{"compound": "CaIn6Sn2", "space_group": "P-3m1", "method": "r2SCAN", "ε_1 at 633 nm": -35, "ε″(633 nm)": 24}
{"compound": "A15 Zr3Sn", "method": "r2SCAN", "ε_1 at 633 nm": -5.0, "ε″(633 nm)": 19}
{"compound": "TiTaSe4", "space_group": "C2/m", "method": "r2SCAN+rVV10", "ε_1 at 633 nm": 0.36, "ε″(633 nm)": 6.9}
{"compound": "Er10Ru10C19", "space_group": "Cm", "method": "r2SCAN", "ε_1 at 633 nm": 12, "ε″(633 nm)": 13}
{"compound": "SrTa2Ir2", "space_group": "I4/mmm", "method": "r2SCAN", "ε_1 at 633 nm": 5.6, "ε″(633 nm)": 15}
{"compound": "CeB2C2", "space_group": "P4/mbm", "method": "r2SCAN", "ε_1 at 633 nm": 2.8, "ε″(633 nm)": 6.5}
{"compound": "YAgIn5", "space_group": "P4/mmm", "method": "r2SCAN", "ε_1 at 633 nm": -16, "ε″(633 nm)": 23}
{"compound": "ScTiSnN", "space_group": "P63mc", "method": "r2SCAN", "ε_1 at 633 nm": 0.52, "ε″(633 nm)": 19}
{"compound": "ScTa2C3", "space_group": "Immm", "method": "r2SCAN", "ε_1 at 633 nm": 5.5, "ε″(633 nm)": 7.1}
{"compound": "Ag3GaAl2", "space_group": "P21/m", "method": "r2SCAN", "ε_1 at 633 nm": -14, "ε″(633 nm)": 30}
{"compound": "Mg2PdIn", "space_group": "P63/mmc", "method": "r2SCAN", "ε_1 at 633 nm": -7.1, "ε″(633 nm)": 20}
{"compound": "CoPtGa2", "space_group": "P4/mmm", "method": "r2SCAN", "ε_1 at 633 nm": 1.4, "ε″(633 nm)": 13}
{"compound": "Ag4ZnGa3", "space_group": "Immm", "method": "r2SCAN", "ε_1 at 633 nm": -28, "ε″(633 nm)": 21}
{"compound": "Cu3InS4", "space_group": "Pmn21", "method": "r2SCAN", "ε_1 at 633 nm": 1.4, "ε″(633 nm)": 0.77}
{"compound": "HfZrMoZn", "space_group": "P4mm", "method": "r2SCAN", "ε_1 at 633 nm": 4.8, "ε″(633 nm)": 18}
{"compound": "Sr3Pd4Ge2", "space_group": "C2/m", "method": "r2SCAN", "ε_1 at 633 nm": 0.09, "ε″(633 nm)": 11}
{"compound": "Mo3Zn3N", "space_group": "Fd-3m", "method": "r2SCAN", "ε_1 at 633 nm": 15, "ε″(633 nm)": 29}
{"compound": "MoNiPt", "space_group": "Imm2", "method": "r2SCAN", "ε_1 at 633 nm": 2.7, "ε″(633 nm)": 36}
{"compound": "Ag2InGa6", "space_group": "C2/m", "method": "r2SCAN", "ε_1 at 633 nm": -33, "ε″(633 nm)": 33}
{"compound": "VNi2Ru", "space_group": "P4/mmm", "method": "r2SCAN", "ε_1 at 633 nm": -8.0, "ε″(633 nm)": 47}
{"compound": "VCo2Ni", "space_group": "P4/mmm", "method": "r2SCAN", "ε_1 at 633 nm": -5.2, "ε″(633 nm)": 51}
{"compound": "Pt5AgZn4", "space_group": "P4/mmm", "method": "r2SCAN", "ε_1 at 633 nm": -6.0, "ε″(633 nm)": 15}
{"compound": "La2Rh5Ga2Sn", "space_group": "P4/mbm", "method": "r2SCAN", "ε_1 at 633 nm": 2.4, "ε″(633 nm)": 22}
{"compound": "CoIrPd", "space_group": "Pmmn", "method": "r2SCAN", "ε_1 at 633 nm": -18, "ε″(633 nm)": 34}
{"compound": "SnAs2Po4", "space_group": "R-3m", "method": "r2SCAN+rVV10", "ε_1 at 633 nm": -42, "ε″(633 nm)": 24}
{"compound": "GaGe2Bi", "space_group": "I-42d", "method": "r2SCAN+rVV10", "ε_1 at 633 nm": 9.3, "ε″(633 nm)": 14}
{"compound": "DyCu4Al8", "space_group": "I4/mmm", "method": "r2SCAN", "ε_1 at 633 nm": -3.1, "ε″(633 nm)": 33}
{"compound": "Y4IrPd3", "space_group": "P4/mmm", "method": "r2SCAN", "ε_1 at 633 nm": -5.7, "ε″(633 nm)": 9.3}
{"compound": "AuBi2", "space_group": "P-3m1", "method": "r2SCAN+rVV10", "ε_1 at 633 nm": -27, "ε″(633 nm)": 22}
{"compound": "ZrTaNb3", "space_group": "Cmcm", "method": "r2SCAN", "ε_1 at 633 nm": -5.6, "ε″(633 nm)": 11}
{"compound": "SrAg2AlS4", "space_group": "I222", "method": "r2SCAN", "ε_1 at 633 nm": 3.6, "ε″(633 nm)": 2.2}
{"compound": "YIr2Si2", "space_group": "I4/mmm", "method": "r2SCAN", "ε_1 at 633 nm": 3.4, "ε″(633 nm)": 15}